DFT results

scandium nitride (P6₃mc, no. 186), fixed GaN cell by SCAN → calculated smallest direct gap 3.455 eV [experiment: unstrained ScN (rock-salt, Fm-3m): smallest direct gap = 2.1 eV]
Ni₄FeYSe₈ (F4̄3m, no. 216) by GGA-PBE → net moment 0.1 μB per atom
ReWO₆ (P4/mmm, no. 123) by r²SCAN (remark: doubtful) → density of states within about 0.4 eV of the Fermi level 0.167 states/eV per atom
C15 TiCo2 (Fd-3m), +1.5% uniaxial strain along [001] by GGA-PBE → density of states at the Fermi level 1.534 states/eV per atom, energy relative to the unstrained cell 2.025 meV/atom, uniaxial stress, positive in tension 3.399 GPa